| compound | space group | case | theory | remark | result |
|---|---|---|---|---|---|
| MnCoF4 | Cmmm | - | r²SCANh | not the ground state | theoretical E_g 3.38 eV |
| AlGaIn4N6 | P3m1 | neutral Ga_i, cell size N_atoms = 36 | PBE+D3(BJ) | - | theoretical largest gap near E_F 0.539 eV; theoretical energy gap between occupied and unoccupied states 0.000 eV |